When Cu7Au2Zn3 in P321, no. 150 is calculated with PBEsol (remark: doubtful: it includes the strain energy of another functional's geometry), the mixing energy relative to Cu3Zn and Au3Zn in the P-6m2 structure is -17.18 meV per atom.